r²SCAN+rVV10 run on I-42m Cu2ZnSiTe4(001)/Cmc2_1 Al4CO4(010) interface finished: work of separation = 0.49 J/m², shortest distance across = 1.96 Å, interface dipole = 0.62 eV
r²SCAN+rVV10 run on P6_3mc ZnS(10-10) [4H polytype]/P6_3/mmc Zr2N2S(10-10) interface finished: work of separation = 1.17 J/m², shortest distance across = 2.03 Å, interface dipole = 0.61 eV
r²SCAN+rVV10 run on Ccce AuSn4(010)/P6_3/mmc Ti2AlC(0001) interface finished: work of separation = 3.40 J/m², shortest distance across = 2.80 Å, contact potential = -0.62 eV
r²SCAN+rVV10 run on P6_3/mmc WS2(0001)/R-3m AgInO2(11-20) interface finished: work of separation = 0.47 J/m², shortest distance across = 2.82 Å, interface dipole = -0.24 eV
r²SCAN+rVV10 run on P4/nmm LaOCl(001)/P-3m1 Ge2As2Te5(0001) interface finished: work of separation = 0.22 J/m², shortest distance across = 3.47 Å, interface dipole = 0.04 eV
r²SCAN+rVV10 run on I4/m Hf5Te4(100)/Cmcm Ta3N5(001) interface (remark: this method failed a lab check: work of separation) finished: work of separation = 1.16 J/m²
r²SCAN+rVV10 run on Pna21 ZnCl2(010) on P63/mmc Sc2O2S(0001) finished: work of separation = 0.48 J/m², shortest distance across = 1.98 Å, interface dipole = 1.71 eV
r²SCAN+rVV10 run on Cr(110) on CdF2(111) (fluorite structure) (remark: this method failed a lab check: a work of adhesion's change between two substrates) finished: work of separation = 1.58 J/m², work of adhesion (at most twice the metal's surface energy) = 1.58 J/m², contact angle = 120 degrees